Calculated properties

Calculations on a neutral barium vacancy in Ba-Zn-In compound BaZnIn6 [P4/mmm] (32-site supercell, all Δμ = 0 relative to the elemental phases) with DFT-HSE06 (remark: doubtful: it includes the strain energy of another functional's geometry) yield a ΔEf of 2.8 eV.
Calculations on a neutral scandium-on-magnesium antisite defect in Mg-Sc-Rh compound Mg3Sc3Rh2 [P-62m] (24-site supercell, all Δμ = 0 relative to the elemental phases) with r2SCAN+SOC (remark: doubtful: it includes the strain energy of another functional's geometry) yield a ΔEf of 0.2 eV.
With r2SCAN+SOC, we obtain for a neutral ruthenium vacancy (next to 6 Ru and 8 Ti) in Ti-Ru-Al compound Ti5Ru8Al3 [P2/m] (32-site supercell, all Δμ = 0 relative to the elemental phases) (remark: doubtful: it includes the strain energy of another functional's geometry) a ΔEf of 3.1 eV.
With rev-vdW-DF2, we obtain for a neutral Ge vacancy (site 3 of 6) in Ge3Si2 [Imm2] (30-atom cell, Ge-rich) (remark: doubtful: it includes the strain energy of another functional's geometry) a ΔEf of 2.6 eV.
Calculations on a neutral Ge vacancy (site 1 of 7) in Ge7C [Imm2] (32-atom cell, Ge-rich) with DFT (LDA) (remark: doubtful: it includes the strain energy of another functional's geometry) yield a ΔEf of 2.4 eV.
With DFT-PBEsol, we obtain for a neutral oxygen vacancy (site 2 of 4) in Ba1 O8 P2 Th1 [C2/c] (48-site supercell, all Δμ = 0 relative to the elemental phases) a ΔEf of 4.8 eV.
Calculations on a neutral manganese vacancy in wurtz-stannite Cu2MnSiS4 (32-site supercell, all Δμ = 0 relative to the elemental phases) with PET-OMat-S (machine-learned potential) yield a ΔEf of 1.4 eV.
With r2SCAN+D3(BJ)-ATM, we obtain for a neutral lithium self-interstitial in RbLi2YCl6 (rubidium lithium yttrium chloride) [R-3] (40-site supercell, all Δμ = 0 relative to the elemental phases) (remark: doubtful: it includes the strain energy of another functional's geometry) a ΔEf of 1.2 eV.
Calculations on a neutral selenium-on-tellurium antisite defect (site 3 of 6) in Bi4 Sb2 Se3 Te6 [P3m1] (60-site supercell, all Δμ = 0 relative to the elemental phases) with vdW-DF-cx (remark: doubtful: it includes the strain energy of another functional's geometry) yield a ΔEf of -0.1 eV.
Calculations on a neutral cobalt vacancy in Ba2CoAgN (barium cobalt silver nitride) [P4/mmm] (30-site supercell, all Δμ = 0 relative to the elemental phases) with r2SCAN+rVV10 (remark: doubtful: the cells may be in different spin or electronic states, so their differences needn't come from the stated change) yield a ΔEf of 0.8 eV.
With DFT-r2SCAN, we obtain for a neutral silicon vacancy (next to 2 Ge and 2 Si) in C1 Ge2 Si1 [Pm] (24-site supercell, all Δμ = 0 relative to the elemental phases) a ΔEf of 1.4 eV.
Calculations on the neutral hydrogen interstitial in HfTaTi2Se8 (hafnium tantalum titanium selenide) [Cm] (36-site supercell, all Δμ = 0 relative to the elemental phases) with r2SCAN+D3(BJ) yield a ΔEf of 1.0 eV.
Calculations on a neutral platinum-on-manganese antisite defect (site 2 of 2) in Mn3PtN (manganese platinum nitride) [P-4m2] (40-site supercell, all Δμ = 0 relative to the elemental phases) with r2SCAN+rVV10 yield a ΔEf of 1.0 eV.
With PET-OMAD-S (machine-learned potential), we obtain for a neutral iridium vacancy (next to 2 In and 10 Ir) in Ir-In compound Ir7In [Fm-3m] (iridium-rich, 32 atoms/cell) a ΔEf of 1.5 eV.
Calculations on the neutral argon interstitial in At1 La1 Ni1 O6 [P312] (27-site supercell, all Δμ = 0 relative to the elemental phases) with r2SCAN+rVV10 yield a ΔEf of 3.0 eV.
Calculations on a neutral platinum vacancy in Hf-Ti-Pt compound Hf3Ti2Pt3 [P6_3/mcm] (32-site supercell, all Δμ = 0 relative to the elemental phases) with OFR2 (remark: doubtful: it includes the strain energy of another functional's geometry) yield a ΔEf of 4.6 eV.
With r2SCAN+D3(BJ)+SOC, we obtain for a neutral Ga-on-Pt antisite (4-fold site) in Sr2IrPt3Ga4 [P-4m2] (30-atom cell, from the pure elements) (remark: doubtful: it includes the strain energy of another functional's geometry) a ΔEf of 1.5 eV.
With DFT-PBEsol, we obtain for a neutral Ta vacancy (site 3 of 3) in TiTa3NbC5 [Cm] (30-atom cell, from the pure elements) a ΔEf of 5.2 eV.
With DFT-HSE06, we obtain for a neutral calcium-on-gold antisite defect in Ca-Mg-Au compound Ca3Mg2Au3 [P-31m] (48-site supercell, all Δμ = 0 relative to the elemental phases) (remark: doubtful: it includes the strain energy of another functional's geometry) a ΔEf of 2.7 eV.
Calculations on a neutral lanthanum self-interstitial in Ba-La-Ag compound Ba3LaAg4 [P4/mmm] (32-site supercell, all Δμ = 0 relative to the elemental phases) with DFT-PBEsol yield a ΔEf of 1.9 eV.
Calculations on a neutral hafnium-on-titanium antisite defect (site 1 of 3) in ordered Hf0.5Ti1.5Pd [P4mm] (24-site supercell, all Δμ = 0 relative to the elemental phases) with DFT-HSE06 (remark: doubtful: it includes the strain energy of another functional's geometry) yield a ΔEf of 0.1 eV.
Calculations on a neutral zinc-on-germanium antisite defect (site 3 of 3) in Ca2Zn3GaGe4 (calcium zinc gallium germanide) [P-4m2] (30-site supercell, all Δμ = 0 relative to the elemental phases) with DFT-PBEsol yield a ΔEf of 0.3 eV.
Calculations on a neutral oxygen vacancy (site 2 of 2) in NaCoNi2O6 (sodium cobalt nickel oxide) [C2/m] (30-site supercell, all Δμ = 0 relative to the elemental phases) with DFT-HSE06 yield a ΔEf of 2.2 eV.
With vdW-DF3-opt1, we obtain for a neutral H interstitial in K2SiAs2 [Ibam] (30-atom cell, from the pure elements) (remark: doubtful: it includes the strain energy of another functional's geometry) a ΔEf of 1.2 eV.
Calculations on a neutral selenium vacancy in As2 Se6 Sn3 [P-3] (33-site supercell, all Δμ = 0 relative to the elemental phases) with DFT-r2SCAN yield a ΔEf of 0.7 eV.
With SOGGA11, we obtain for the neutral oxygen interstitial in ordered Ba0.5Sr0.5Zn [P4/mmm] (32-site supercell, all Δμ = 0 relative to the elemental phases) (remark: doubtful: it includes the strain energy of another functional's geometry) a ΔEf of -3.0 eV.
Calculations on a neutral silicon vacancy in Cr6InSi (chromium indium silicide) [Pm-3] (32-site supercell, all Δμ = 0 relative to the elemental phases) with DFT (LDA) (remark: doubtful: it includes the strain energy of another functional's geometry) yield a ΔEf of 4.9 eV.
Calculations on the neutral carbon interstitial in BaIr2B2 (barium iridium boride) [I4/mmm] (25-site supercell, all Δμ = 0 relative to the elemental phases) with PET-OMAD-S (machine-learned potential) yield a ΔEf of 0.5 eV.
With DFT-r2SCAN, we obtain for a neutral N vacancy (site 1 of 3) in Sc2C3N6 [C2/m] (33-atom cell, from the pure elements) a ΔEf of 2.8 eV.
With PET-OMat-S (machine-learned potential), we obtain for a neutral platinum vacancy in Nb-Rh-Pt compound NbRh2Pt [P4/mmm] (32-site supercell, all Δμ = 0 relative to the elemental phases) a ΔEf of 3.0 eV.
Calculations on a neutral Mg vacancy in MgCuSi [P31m] (27-atom cell, from the pure elements) with DFT-r2SCAN yield a ΔEf of 1.5 eV.
With r2SCAN+SOC, we obtain for the neutral carbon interstitial in Sb1 Sc5 Te4 [I4/m] (30-site supercell, all Δμ = 0 relative to the elemental phases) (remark: doubtful: it includes the strain energy of another functional's geometry) a ΔEf of 1.6 eV.